## ZrTiN2 (space group P-6m2)
PBEsol results
lowest optical phonon at the zone centre (negative if imaginary): 212.2 cm⁻¹
resistivity from phonons at 300 K (in the basal plane): 23.80 μΩ cm
resistivity from phonons at 300 K (along c): 9.457 μΩ cm
electron-phonon coupling constant λ: 0.313
electrons' mean free path at 300 K: 9.938 nm